Within HSE06-D3(BJ)//r2SCAN+rVV10, the ligand transfer F* + SiHCl(CH3)2 → Cl* + SiHF(CH3)2, which hands Cl to a top Al atom (originally bonded to 5 F) on α-AlF3(01-12) at its fivefold site (1.92 nm² cell) (remark: not checked against measurements; the ligand ends on another atom) is found to have a reaction energy from the deepest bound state found to the separated products of 1.59 eV.

An ordered monolayer of the phosphonic acid C11H25O4P (R-PO(OH)2 → RPO3H* + ½ H2, R = 11-hydroxyundecyl) on clean Ir(111) (4.49 molecules/nm², 2 per cell) was studied in BEEF-vdW on rev-vdW-DF2 geometries (remark: not checked against measurements), where its work function of the bare surface equals 5.72 eV.

Within RPBE at r2SCAN's lattice, sulfur at a substitutional site in Si-I (+2 charge state, Td symmetry) is found to have a mean bond length d_S–Si from the defect S to its 4 nearest Si atoms (64-atom host supercell, 1×1×1 k-mesh) of 2.432 Å.

Within LAK on r2SCAN geometries, a Zn atom (bonded to 3 O; to 4 O without the defect; 1.82 Å from the defect) at an O vacancy (charge 0; the missing O was bonded to 4 Zn; nearest metals Zn at 1.8 Å, Zn at 1.8 Å, Zn at 1.9 Å, Zn at 3.0 Å and Ga at 3.3 Å) in amorphous gallium zinc oxide with an atomic Ga:Zn ratio of 1:1 (remark: such values missed their lab check; a learned potential made the glass) is found to have a ⁶⁷Zn quadrupolar coupling constant C_Q of 23.4 MHz.

adsorbed N₂O on rutile TiO₂(110) after chlorination to 2.6 terminal plus 2.6 bridging Cl per nm² (undissociated, 0.87 molecules/nm²) was studied in r2SCAN+rVV10, where its net Bader charge of the adsorbate equals 0.02 e and its vacuum level shift upon adsorption equals -0.23 eV.

Within harmonic transition-state theory on RPBE//rev-vdW-DF2, the reaction Al(CH3CH(CH2)CH3)2(EtCp)* → Al(CH3CH(CH2)CH3)2* + (EtCp)* on Al-terminated NiAl(100) (remark: a bond is so stretched that an adsorbate may be little more than its pieces; an adsorbate's ring lies on the surface, and has nearly left its metal; the path may not begin at the reactant's pose; further bonds break past the saddle) is found to have a log10(kf/s⁻¹) at 200 °C of 7.1, a log10(kf/s⁻¹) at 300 °C of 8.1 and a log10(kf/s⁻¹) at 400 °C of 8.9.

Within r²SCAN, a vacant Si site near the boundary between HfSiO₄ and a Si(001) substrate (HfSiO₄ on the upper Si(001) face, interface 1, 1.8 Å into the Si, site with 4 Si bonds, EF = E_VBM(Si), μ from Si) (remark: one site in one model; the defect moves or rebonds away from this site; not checked against measurements) is found to have an E_form(q = +1) of 2.48 eV.

Within HSE06 on r2SCAN geometries, an In atom (bonded to 5 O; 3.56 Å from the defect) at interstitial H (charge -1; as a hydroxyl; nearest metals Ga at 2.4 Å, In at 2.5 Å, In at 2.8 Å, In at 3.0 Å and In at 3.6 Å) in amorphous In-Ga-Zn oxide (In:Ga:Zn = 3:2:1) (remark: such values missed their lab check, which had only other elements; a learned potential made the glass; it may ionize in a larger cell; metals trap two of the electrons, and in HSE06 such forms are almost never as stable as charge +1) is found to have a ¹¹⁵In NMR quadrupolar coupling parameter C_Q of -223 MHz.

The band of the antisymmetric Si-O stretch of OH bonded to Si (mixed with the Si-O stretch of O bonded to Hf and Si; 2 modes per cell) at the reacting site before the step O-H* + (O)2Hf(NEtMe)2* → (O)3Hf(NEtMe)* + HNEtMe (earlier: Hf(NEtMe)4 binds at O-H and loses NEtMe as HNEtMe, then the grafted group loses NEtMe as HNEtMe to another O-H) on SiO₂ (amorphous, surface OH: 4.1 nm⁻²) (A_cell = 1.5 nm²) was studied in PBEsol (remark: one small patch, and a learned potential made the glass), where its average interatomic distance in the bonds that stretch equals 1.615 Å.

the reaction Ru(C6H6)(tmm)* → Ru(C6H6)* + tmm* on Ru(0001) precovered with 7.5 NH per nm² (1.59 nm² cell, tmm: trimethylenemethane) was studied in r2SCAN+rVV10//rev-vdW-DF2 (remark: the same calculation in rev-vdW-DF2 missed its lab check on clean surfaces' barriers; the layer has a lower arrangement that the search missed; the barrier may be too high, as the path starts above the reactants' lowest state), where its activation energy from the adsorbed reactant equals 2.15 eV and its transition-state energy relative to the gas-phase reactant equals 0.82 eV.

the second transition state in the aqueous cleavage of the Si-H bond of SiH(NH2)2-H (a cluster model of hydrogen-rich nitride or polysilazane) by water (3 further explicit waters, in pure water, associative path; at this point: 2 H transfers) was studied in ωB97M-V/SMD//B3LYP-D4, where its bond order (Wiberg) of the Si–H linkage to the departing fragment equals 0.85, its IAO charge on the central Si atom equals 1.27 e and its IAO charge on the leaving H equals -0.23 e.

the second transition state in the aqueous cleavage of the Si-Si bond of SiH2(NH2)-SiH3 (a cluster model of silicon-rich nitride) by OH⁻ (3 further explicit waters, etchant at 1 mol/L, associative path; at this point: Si-Si breaks) was studied in B3LYP-D4/C-PCM, where its r(Si–Si_leaving) equals 3.189 Å and its magnitude of the imaginary vibrational frequency equals 74 cm-1.

Within r2SCAN molecular dynamics, the recoil ejection of AlF from the surface of (110)-oriented aluminum with 6.7 × 10¹⁴ fluorine atoms/cm² added to its bare surface (recoil group: whole AlF, direction: outward normal, Al-F bonds to surface: 4, depth of group's Al below highest atom: 1.64 Å, cell: 0.90 nm², temperature: 0 K) (remark: not checked against measurements) is found to have an estimated outward translational kinetic energy of emitted AlF far from the surface, given a recoil of 8.25 eV of 0.55 eV and an estimated outward translational kinetic energy of emitted AlF far from the surface, given a recoil of 9.7 eV of 2.03 eV.

A pair made of oxygen-site sulfur and oxygen-site sulfur in beta-Ga₂O₃ [C2/m, No. 12] (charge +1, spin 1/2, on the O site with 3 Ga at a mean 1.91 Å and the O site with 3 Ga at a mean 1.91 Å, about Ci symmetry, nucleus: Ga with 4 O at 1.83 to 1.86 Å, 4.77 Å from the atom with the most spin, mean of 2 alike) was studied in DD-PBE0 on HSE06 geometries (remark: this charge is never the stable one; the isotropic part lacks core polarization), where its isotropic hyperfine parameter a(⁶⁹Ga) equals 12.5 MHz and its axial hyperfine coupling constant b of ⁶⁹Ga (with A∥ = a + 2b) equals 1.21 MHz.

Cleavage on the (111) plane of SrF2 [Fm-3m] (fluorite-type structure, cut between atomic planes 1.67 Å apart, with F outermost on both sides) was studied in r²SCAN, where its unrelaxed separation energy at an opening displacement of 1.05 Å equals 0.626 J/m^2, its unrelaxed separation energy at an opening displacement of 1.4 Å equals 0.740 J/m^2, its unrelaxed separation energy at an opening displacement of 1.9 Å equals 0.824 J/m^2, its unrelaxed separation energy at an opening displacement of 2.6 Å equals 0.868 J/m^2, its unrelaxed separation energy at an opening displacement of 3.6 Å equals 0.883 J/m^2 and its unrelaxed cleavage energy at full separation equals 0.888 J/m^2.

The reaction Al-N + H2S → Al-SH + H-N of one molecule with one Al-N bond in amorphous AlN (at one 1.81 Å bond picked for a low transition state and for a low product, with the attacked Al bonded to 4 N, and the leaving N to 4 Al at angles of 86°, 109° and 126° to the bond) was studied in rev-vdW-DF2 on r2SCAN+rVV10 geometries (remark: the same calculation in r2SCAN+rVV10 missed its lab check on reaction energies; a learned potential made the glass; other bonds change too; the search is unsure in glasses with a metal; the attacked bond doesn't fully break), where its ΔrE relative to the infinitely separated molecule and glass, negative if exoergic equals 0.37 eV.